Formula & Symmetry & Case & Method & Density of states within about 0.2 eV of the Fermi level [states/eV per atom] & Energy relative to the unstrained cell [meV/atom] & Mean in-plane stress, positive in tension [GPa] \\
\hline
Zn₃Cu₂Ni₃ & Immm, #71 & (001) biaxial strain, ε = -1.5% & DFT-PBEsol & 0.359 & 6.079 & -5.699 \\